1. adsorbate-free Rh (111) facet, surface Rh atom (bonded to 9 Rh, and to S of the adsorbate; 0.1 Å above the adsorbate-free surface's top heavy atom; one of 2 alike) beside reacted MeSH (split into CH3S (on Rh) and H (on Rh)), surface coverage 1.01 nm⁻²: PBEsol ΔSCF on r2SCAN+rVV10 geometries (remark: its lab check passed, but had no case like this; other products may be lower) Rh 3d5/2 BE (vs. E_F, one-point calibration to experiment) 307.03 eV, binding energy offset of the rhodium 3d5/2 photoemission peak from the substrate's own peak -0.18 eV